First-principles data

## tetragonal Ag1 Ba1 Hf1 Na1 Se4 [I$\bar{4}$]
TM results
hole mass (harmonic mean over directions): 0.702 m_e